DFT results

PBEsol (partly with r²SCAN force constants) + T-matrix and Boltzmann transport run on beta-Si3N4 (P63/m), interstitial C, charge -2, no free-carrier scattering, averaged over directions (remark: the same calculation in r2SCAN missed its lab check on dopants that give free carriers; the defect's scattering is probably a little low; rough, as it's largely extrapolated to long waves; this method makes the pure crystal's conductivity far too high) finished: lattice thermal conductivity at 300 K (1e21 defects/cm³) = 25.6 W/(m K)
HSE06 (partly with r²SCAN force constants) + T-matrix and Boltzmann transport run on zinc blende GeSi, Co substituting for Si (CoSi), ordered cell, neutral defect with 1 unpaired spin, defect density 1e20 cm⁻³ (remark: the same calculation in r2SCAN missed its lab check; leaves out scattering by the defect's spin or reorientation; rough, as its electronic state depends on the k-points; the real, disordered material conducts heat much less well) finished: lattice thermal conductivity at 300 K (free paths limited by boundaries to 20 nm) = 7.05 W/(m K), lattice thermal conductivity at 300 K (free paths limited by boundaries to 100 nm) = 12.7 W/(m K), lattice thermal conductivity at 300 K (free paths limited by boundaries to 1000 nm) = 18.9 W/(m K)
PBEsol (partly with r²SCAN force constants) + T-matrix and Boltzmann transport run on cubic boron monoarsenide (F4̄3m, cubic), W in an interstitial position (Wᵢ), defect conc. 1E20/cm³, charge 0 (remark: the same calculation in r2SCAN missed its lab check; from a small supercell, whose images affect the defect strongly; the force constants are rough) finished: lattice thermal conductivity at 300 K (free paths limited by boundaries to 20 nm) = 12.7 W/(m K), lattice thermal conductivity at 300 K (free paths limited by boundaries to 100 nm) = 23.5 W/(m K), lattice thermal conductivity at 300 K (free paths limited by boundaries to 1000 nm) = 35.5 W/(m K)
HSE06 (partly with r²SCAN force constants) + T-matrix and Boltzmann transport run on 4H-carborundum, Ni substituting for Si (NiSi), 4H polytype, hexagonal silicon site, q = -2, 2 unpaired spins, without phonon-carrier scattering, defect density 1e20 cm⁻³, orientation-averaged (remark: the same calculation in r2SCAN missed its lab check on dopants that give free carriers; the defect's scattering is probably a little low; leaves out scattering by the defect's spin or reorientation; from a small supercell, whose images affect the defect strongly) finished: lattice thermal conductivity at 300 K (with only the defect's force-constant change) = 216 W/(m K)
r²SCAN + T-matrix and Boltzmann transport run on diamond (carbon), Ni substitutional (NiC), 1×10²⁰ cm⁻³ of defects in the +2 charge state, neglecting phonon-carrier scattering (remark: this method missed its lab check on dopants that give free carriers) finished: lattice thermal conductivity at 300 K (free paths limited by boundaries to 20 nm) = 63.2 W/(m K), lattice thermal conductivity at 300 K (free paths limited by boundaries to 100 nm) = 173 W/(m K), lattice thermal conductivity at 300 K (free paths limited by boundaries to 1000 nm) = 341 W/(m K)
r²SCAN + T-matrix and Boltzmann transport run on β-Ga2O3 (C2/m), Se on O's site, threefold (two octahedral Ga neighbors) O site, charge +2, Se relaxed off the site, no free-carrier scattering, averaged over directions (remark: this method missed its lab check on dopants that give free carriers; the defect's scattering is probably a little low) finished: lattice thermal conductivity at 300 K (1e17 defects/cm³) = 18.7 W/(m K), lattice thermal conductivity at 300 K (1e18 defects/cm³) = 18.6 W/(m K), lattice thermal conductivity at 300 K (1e19 defects/cm³) = 17.8 W/(m K), lattice thermal conductivity at 300 K (1e20 defects/cm³) = 13.2 W/(m K), lattice thermal conductivity at 300 K (1e21 defects/cm³) = 6.36 W/(m K)
r²SCAN + T-matrix and Boltzmann transport run on cubic diindium trioxide, Mo substituting for In (MoIn), C2-symmetry In site, charge +2, N↑ − N↓ = 1, free carriers not scattering phonons, 1e20 cm⁻³ defects (remark: this method missed its lab check on dopants that give free carriers; leaves out scattering by the defect's spin or reorientation) finished: lattice thermal conductivity at 300 K (with only the defect's mass change) = 13.4 W/(m K)
r²SCAN + T-matrix and Boltzmann transport run on diamond-cubic germanium, Cr substitutional (CrGe), neutral defect with 2 unpaired electrons (remark: this method missed its lab check; leaves out scattering by the defect's spin or reorientation) finished: lattice thermal conductivity at 300 K (1e17 defects/cm³) = 60.3 W/(m K), lattice thermal conductivity at 300 K (1e18 defects/cm³) = 59.7 W/(m K), lattice thermal conductivity at 300 K (1e19 defects/cm³) = 55.1 W/(m K), lattice thermal conductivity at 300 K (1e20 defects/cm³) = 38.1 W/(m K), lattice thermal conductivity at 300 K (1e21 defects/cm³) = 16.5 W/(m K)